β-Ca3Al2N4 was studied in r²SCAN, where its lattice thermal conductivity in its best direction at 300 K by the Boltzmann equation in r2SCAN equals 6.71 W/(m K).
monoclinic hafnia [No. 14] was studied in r²SCAN, where its lattice thermal conductivity in its best direction at 300 K by the Boltzmann equation in r2SCAN equals 13.86 W/(m K).
BaCuSiTe3 [Pc] was studied in r²SCAN, where its lattice thermal conductivity in its best direction at 300 K by the Boltzmann equation in r2SCAN equals 0.37 W/(m K).
CuGa2AsTe2 [I-4m2] was studied in r²SCAN, where its lattice thermal conductivity in its best direction at 300 K by the Boltzmann equation in r2SCAN equals 15.23 W/(m K) and its rise in the lattice thermal conductivity in r2SCAN at 300 K with one isotope of each element equals 2.93 %.
Within r²SCAN, O26 Si4 Sr3 Ta6 [No. 189] is found to have a lattice thermal conductivity in its best direction at 300 K by the Boltzmann equation in r2SCAN of 2.09 W/(m K).
Ag2 Al2 S3 Se1 [No. 5] was studied in r²SCAN, where its lattice thermal conductivity in its best direction at 300 K by the Boltzmann equation in r2SCAN equals 0.97 W/(m K).
As3 Ga5 Te3 [No. 8] (temperature: 300) was studied in r²SCAN+rVV10, where its lattice thermal conductivity in its best direction at 300 K by the Boltzmann equation in r2SCAN equals 8.74 W/(m K), its mean lattice thermal conductivity with one isotope of each element at 300 K by the Boltzmann equation in r2SCAN equals 8.27 W/(m K), its share of the heat-carrying phonons' scattering that is by four-phonon collisions at 300 K by the Boltzmann equation in r2SCAN equals 6.1 %, its free path beyond which half of the heat is carried at 300 K by the Boltzmann equation in r2SCAN equals 127.8 nm, its lattice thermal conductivity along a at 300 K by the Boltzmann equation in r2SCAN equals 8.34 W/(m K) and its lattice thermal conductivity along b at 300 K by the Boltzmann equation in r2SCAN equals 7.25 W/(m K).
Cd1 Cu2 S1 Sn1 Te3 [No. 8] was studied in r²SCAN+rVV10, where its lattice thermal conductivity in its best direction at 300 K by the Boltzmann equation in r2SCAN equals 4.39 W/(m K).
Within r²SCAN, Ag2 Al1 In1 Se4 [No. 82] is found to have a lattice thermal conductivity in its best direction at 300 K by the Boltzmann equation in r2SCAN of 0.68 W/(m K).
La1 Li3 Sb2 [No. 164] was studied in r²SCAN, where its lattice thermal conductivity in its best direction at 300 K by the Boltzmann equation in r2SCAN equals 3.96 W/(m K).
Y3GaS6 [R3] was studied in r²SCAN, where its lattice thermal conductivity in its best direction at 300 K by the Boltzmann equation in r2SCAN equals 1.44 W/(m K).
Within r²SCAN+rVV10, S4 Si1 Sr2 [No. 4] (temperature: 300) is found to have a lattice thermal conductivity in its best direction at 300 K by the Boltzmann equation in r2SCAN of 0.77 W/(m K), a mean lattice thermal conductivity with one isotope of each element at 300 K by the Boltzmann equation in r2SCAN of 0.67 W/(m K), a share of the heat-carrying phonons' scattering that is by four-phonon collisions at 300 K by the Boltzmann equation in r2SCAN of 29.5 %, a free path beyond which half of the heat is carried at 300 K by the Boltzmann equation in r2SCAN of 3.2 nm, a lattice thermal conductivity along a at 300 K by the Boltzmann equation in r2SCAN of 0.59 W/(m K) and a lattice thermal conductivity along b at 300 K by the Boltzmann equation in r2SCAN of 0.77 W/(m K).